Calculated properties

We ran transition-state theory on HSE06-D3(BJ)//r2SCAN+rVV10 on bis(ethylbenzene)molybdenum adsorbed on a full inhibitor layer of acetic acid (bound by AcOH + NH2* → C2H3O2* + NH3; 4.3 per nm²) on amorphous Si3N4 with 4.3 NH2 and 4.3 NH per nm² (1.16 nm² cell) (remark: not checked against measurements; crowded by its periodic images; one patch of a glass that a learned potential made; the slab has a lower form; with estimated vibrations) and found that its activation energy for molecular desorption from the Arrhenius equation at 250 °C is 0.89 eV, its base-10 logarithm of the rate constant for desorption of the intact molecule in s⁻¹ at 150 °C is 7.8, its base-10 logarithm of the rate constant for desorption of the intact molecule in s⁻¹ at 250 °C is 9.9 and its base-10 logarithm of the rate constant for desorption of the intact molecule in s⁻¹ at 350 °C is 11.2.